Task: estimate the DFT-r2SCAN result for NiAlGe (space group F-43m, cubic).
Answer: mean density of states in a window of roughly ±0.2 eV centred on E<sub>F</sub> 0.330 states/eV per atom, mean magnitude of the group velocity on the Fermi surface 9.203 10⁵ m/s, Drude plasma energy ħω_p averaged over directions 7.299 eV and mean ρ<sub>0</sub> × λ over crystal directions 8.954 10⁻¹⁶ Ω m²

Q: What does DFT-HSE06 give for MnInNO (space group Pmc21) (remark: not the ground state)?
A: The enthalpy of formation is -0.79 eV per atom.

Task: estimate the HISS result for WPt2 (space group Immm) (at 8 GPa).
Answer: calculated VBM–CBM gap 0.00 eV

Task: estimate the DFT (LDA) result for FrCsAt<sub>2</sub> (space group P4/mmm, tetragonal) ((001) biaxial strain, ε = +0.8%).
Answer: calculated direct gap E<sub>g</sub>,dir 2.352 eV

Q: What does DFT-PBEsol give for MgAgAsO<sub>4</sub> (space group Cmcm, orthorhombic)?
A: The enthalpy of formation is -1.49 eV per atom.

Q: What does mBEEF give for SrPdP (space group P-6m2)?
A: The mean density of states in a window of roughly ±0.2 eV centred on E<sub>F</sub> is 0.394 states/eV per atom and the mean magnitude of the group velocity on the Fermi surface is 6.566 10⁵ m/s.

Task: estimate the DFT-r2SCAN result for Nb<sub>3</sub>MoW<sub>2</sub>Ru<sub>3</sub>Ni<sub>3</sub> (space group P-1, triclinic).
Answer: mean interatomic distance between tungsten and its 12 nearest neighbouring atoms 2.726 Å

Task: estimate the DFT (LDA) result for LaZnSi (space group I4<sub>1</sub>md, tetragonal).
Answer: atomic volume 21.3 Å3/atom

Task: estimate the HSE06+D3(BJ) result for CdHg3O4 (space group Pm) (+2% biaxial strain in the (010) plane, other dimensions held) (remark: without LO-TO splitting).
Answer: highest phonon wavenumber at q = 0 (without LO–TO splitting) 612 1/cm

Q: What does vdW-DF-cx give for Ca<sub>2</sub>VO<sub>3</sub> (space group Immm, orthorhombic) (remark: doubtful)?
A: The m<sub>h</sub>* (harmonic average over directions) is 4.000 m_e.

Q: What does r2SCAN+rVV10 give for ScInAl2N4 (space group P-4m2)?
A: The atomic volume is 12.5 Å3/atom.

Task: estimate the DFT-HSE06 result for Al<sub>5</sub>As<sub>3</sub>Se<sub>3</sub> (space group Pmm2, orthorhombic).
Answer: atomic volume 24.2 Å3/atom

Task: estimate the DFT-r2SCAN result for Sc2InGaO6 (space group P-3m1) (at 3 GPa) (remark: without LO-TO splitting).
Answer: highest phonon wavenumber at q = 0 (without LO–TO splitting) 679 1/cm

Task: estimate the DFT-HSE06 result for Ag<sub>4</sub>Zn (space group Immm, orthorhombic).
Answer: calculated VBM–CBM gap 0.00 eV

Task: estimate the TM result for LaPd2In (space group R-3m).
Answer: enthalpy of formation -0.73 eV per atom

Task: estimate the DFT-HSE06 result for BaRu<sub>2</sub>Sb<sub>2</sub> (space group I4/mmm, tetragonal).
Answer: calculated VBM–CBM gap 0.00 eV

Q: What does DFT-HSE06 give for TiAuIn<sub>2</sub> (space group P4/mmm, tetragonal)?
A: The lowest optical phonon frequency at Γ (imaginary shown as negative) is 57.01 1/cm.

Task: estimate the M11-L result for Sr<sub>3</sub>La<sub>2</sub>O<sub>5</sub>Te (space group P4/mmm, tetragonal).
Answer: photon energy at which the absorption coefficient reaches 10 μm⁻¹ 3.535 eV, reflectance at 589 nm 16.11 %, refractive index at a wavelength of 589 nm 2.336, extinction coefficient at 589 nm 0.099, refractive index at a wavelength of 193 nm 1.784 and extinction coefficient at 193 nm 1.518

Task: estimate the r2SCAN+rVV10 result for Y2Ag2Ga (space group Cmmm) (on the lattice of Y2Cu2Ga).
Answer: mean density of states in a window of roughly ±0.2 eV centred on E<sub>F</sub> 0.532 states/eV per atom

Task: estimate the WC result for MgO (space group Fm-3m) (+0.5% uniaxial strain along [111]).
Answer: energy difference ΔE with respect to the unstrained lattice 0.246 meV per atom and σ (uniaxial, tension positive) 1.677 GPa

Task: estimate the PET-MAD-S 1.6+D3(BJ) (machine-learned potential) result for CH5NO2 (space group Pc) (at 4 GPa) (remark: without LO-TO splitting).
Answer: highest phonon wavenumber at q = 0 (without LO–TO splitting) 3311 1/cm

Q: What does PET-OMAD-S (machine-learned potential) give for Y<sub>3</sub>GeTe<sub>2</sub> (space group P-3m1, trigonal) (remark: without LO-TO splitting)?
A: The highest phonon wavenumber at q = 0 (without LO–TO splitting) is 192 1/cm.

Task: estimate the HISS result for B19 MoRh.
Answer: atomic volume 14.1 Å3/atom

Q: What does SCAN+rVV10 give for Rb<sub>2</sub>NaCaF<sub>6</sub> (space group Fm-3m, cubic) (at 12 gigapascals)?
A: The atomic volume is 14.0 Å3/atom.

Task: estimate the SOGGA result for Ta<sub>2</sub>Nb<sub>2</sub>CN (space group P3m1, trigonal).
Answer: mean density of states in a window of roughly ±0.2 eV centred on E<sub>F</sub> 0.373 states/eV per atom

Task: estimate the DFT-HSE06 result for HfRh<sub>6</sub>Ga (space group P4/mmm, tetragonal).
Answer: mean density of states in a window of roughly ±0.2 eV centred on E<sub>F</sub> 0.465 states/eV per atom

Q: What does SCAN0 give for Sn2NiF6 (space group P-3)?
A: The maximum local spin moment is 1.830 μ_B.

Q: What does PET-OMAD-S (machine-learned potential) give for ordered Si<sub>0.5</sub>Ge<sub>0.375</sub>Sn<sub>0.125</sub> (space group Cm, monoclinic) ((001) biaxial strain, ε = -3%) (remark: without LO-TO splitting)?
A: The highest phonon wavenumber at q = 0 (without LO–TO splitting) is 492 1/cm.

Task: estimate the DFT-PBEsol result for ScCo<sub>3</sub>B (space group Pm-3m, cubic).
Answer: magnetization M 0.20 μB per atom

Task: estimate the DFT (LDA) result for LiTiPdAl (space group F-43m, cubic).
Answer: CBM effective mass 2.22 m_e

Task: estimate the DFT-PBEsol result for WCu$_{2}$Br$_{6}$ (space group R$\bar{3}$, #148) (remark: doubtful: a missing or small moment may come from starting with too little spin, or none).
Answer: magnetization M 0.00 μB per atom

Q: What does DFT-r2SCAN give for Ta3Tl (space group P4/mmm)?
A: The unit-cell parameter a is 3.450 Å, the unit-cell parameter c is 6.367 Å, the mass density is 16.38 g cm⁻³, the average nearest-neighbour interatomic distance is 2.878 Å, the smallest first-neighbour distance of thallium is 2.989 Å and the longest Tl–X distance (X = first-shell neighbor) is 3.450 Å.